Calculated properties

PBE0-D3(BJ) run on gaseous SiF3I finished: dipole moment = 1.23 D, HOMO energy = -8.63 eV, calculated HOMO-LUMO gap = 7.66 eV, zero-point energy = 27.1 kJ/mol, standard entropy at 298 K = 329 J/(mol K)
ωB97X-D3(BJ) run on gaseous Mo(OSi(NH2)3)(NH2)F4 finished: dipole moment = 8.10 D
ωB97X-D3(BJ) run on gaseous ZrF4 finished: dipole moment = 0.01 D
PBE0-D3(BJ) run on gaseous SCl2 finished: dipole moment = 0.33 D, HOMO energy = -7.15 eV, calculated HOMO-LUMO gap = 4.76 eV, zero-point energy = 7.7 kJ/mol, standard entropy at 298 K = 281 J/(mol K), harmonic wavenumber of the strongest infrared band = 536 cm-1
scalar-relativistic r2SCAN run on an isolated pair of neutral Ag and In atoms, lowest electronic state found, positive if the In end is positive finished: dipole moment (2.4 Å apart) = 0.77 D
ωB97M-V without VV10//ωB97X-D3(BJ) run on gaseous RuCl3Br, name: bromotrichlororuthenium (remark: a ground state's spin is unsure) finished: dipole moment = 0.19 D
ωB97X-D3(BJ) run on gaseous Pt(CH3)2(cod), cod: 1,5-cyclooctadiene finished: dipole moment = 3.82 D
ωB97X-D3(BJ) run on gaseous Hf(NHSiH2NHSiH2(cyclo[CHCHCHCHCH]))Cl3 finished: dipole moment = 5.83 D
ωB97X-D3(BJ) run on gaseous Ti(CH3CH(CH3)O)F3 finished: dipole moment = 3.76 D
scalar-relativistic r2SCAN run on sodium–potassium neutral-atom pair in isolation, lowest-lying state found, taken as positive with the positive pole at K finished: dipole moment (0.4 Å apart) = -0.07 D, dipole moment (0.45 Å apart) = 0.58 D, dipole moment (0.5 Å apart) = 0.60 D, dipole moment (0.6 Å apart) = 0.45 D, dipole moment (0.7 Å apart) = 1.06 D, dipole moment (0.8 Å apart) = 3.10 D
ωB97X-D3(BJ) run on gaseous Ta(CH3)4Cl finished: dipole moment = 1.92 D
ωB97M-V without VV10//ωB97X-D3(BJ) run on gaseous Hdmamp, name: 1-dimethylamino-2-methyl-2-propanol finished: dipole moment = 2.32 D, mean static electronic polarizability = 13.7 Å³
scalar-relativistic r2SCAN run on an isolated pair of neutral P and Kr atoms, lowest electronic state found, positive if the Kr end is positive finished: dipole moment (1.1 Å apart) = 3.06 D, dipole moment (1.2 Å apart) = 3.17 D, dipole moment (1.3 Å apart) = 3.36 D, dipole moment (1.4 Å apart) = 3.54 D, dipole moment (1.5 Å apart) = 3.69 D, dipole moment (1.6 Å apart) = 3.79 D
scalar-relativistic r2SCAN run on argon–xenon neutral-atom pair in isolation, lowest-lying state found, taken as positive with the positive pole at Xe finished: dipole moment (2 Å apart) = -1.98 D, dipole moment (2.2 Å apart) = -1.38 D, dipole moment (2.4 Å apart) = -0.92 D, dipole moment (2.6 Å apart) = -0.60 D, dipole moment (2.8 Å apart) = -0.39 D, dipole moment (3 Å apart) = -0.25 D
ωB97M-V without VV10//ωB97X-D3(BJ) run on gaseous GeH(OMe), name: hydrido(methoxo)germanium finished: dipole moment = 0.84 D
ωB97X-D3(BJ) run on gaseous NbCl5 finished: dipole moment = 0.02 D
scalar-relativistic r2SCAN run on beryllium–tantalum neutral-atom pair in isolation, lowest-lying state found, taken as positive with the positive pole at Ta finished: dipole moment (0.45 Å apart) = 1.09 D, dipole moment (0.5 Å apart) = 1.29 D, dipole moment (0.6 Å apart) = 1.84 D, dipole moment (0.7 Å apart) = 2.38 D, dipole moment (0.8 Å apart) = 2.79 D, dipole moment (0.9 Å apart) = 3.03 D
PBE0-D3(BJ) run on gaseous Ag(NEt2) finished: dipole moment = 2.42 D, HOMO energy = -5.10 eV, calculated HOMO-LUMO gap = 2.85 eV, zero-point energy = 358.7 kJ/mol, standard entropy at 298 K = 380 J/(mol K), harmonic wavenumber of the strongest infrared band = 2907 cm-1
scalar-relativistic r2SCAN run on fluorine–potassium neutral-atom pair in isolation, lowest-lying state found, taken as positive with the positive pole at K finished: dipole moment (0.125 Å apart) = 5.35 D, dipole moment (0.15 Å apart) = 5.10 D, dipole moment (0.2 Å apart) = 4.79 D, dipole moment (0.25 Å apart) = 4.42 D, dipole moment (0.3 Å apart) = 3.23 D, dipole moment (0.35 Å apart) = 1.12 D
ωB97M-V without VV10//ωB97X-D3(BJ) run on gaseous Ni(OMe)2, name: dimethoxonickel finished: dipole moment = 0.01 D
rev-vdW-DF2 run on gaseous C8H22Cl2N2Si3 (SMILES C[Si](C)(C)N1CCN([Si](C)(C)C)[Si]1(Cl)Cl), from the crystal with space group Pbcn, 4 formula units per primitive cell finished: dipole moment = 2.60 D, mean Si-Cl bond length = 2.071 Å, mean Si-N bond length = 1.733 Å, mean Si-C bond length = 1.877 Å
ωB97M-V without VV10//ωB97X-D3(BJ) run on gaseous SnH2Et, name: ethyldihydridotin finished: dipole moment = 1.02 D
ωB97M-V without VV10//ωB97X-D3(BJ) run on gaseous Mo(Me-amd)2, name: bis(N,N'-dimethylacetamidinato)molybdenum finished: dipole moment = 0.00 D
PBE0-D3(BJ) run on gaseous Zr(OH) finished: dipole moment = 0.78 D, HOMO energy = -4.34 eV, calculated HOMO-LUMO gap = 2.61 eV, zero-point energy = 31.2 kJ/mol, standard entropy at 298 K = 253 J/(mol K), harmonic wavenumber of the strongest infrared band = 3993 cm-1